DFT results

We ran DFT (LDA) on the (010) surface of Sc3AsTe (P21/m) (5.9 Å film) (remark: doubtful: it includes the strain energy of another functional's geometry) and found that its specific surface energy is 1.41 J/m^2.
We ran DFT (r2SCAN) on a neutral In vacancy (next to 3 N) in In3Ga3N4As2 (Cm) (36-atom cell) and found that its average outward displacement of the defect's nearest neighbors is 0.480 Å and its max. displacement of host atoms is 0.849 Å.
When Mg2Co3O8 (C2/m) is calculated with DFT (r2SCAN), the mean interatomic distance between magnesium and its 6 nearest neighbouring atoms is 2.100 Å.
When a film with its surfaces parallel to the (010) planes of IrNiO<sub>4</sub> (approximately 12 Å in thickness, {110}-oriented in the parent tetragonal frame, sulfur in place of the outermost oxygen) is calculated with hybrid DFT (HSE06), the calculated energy gap is 0.00 eV.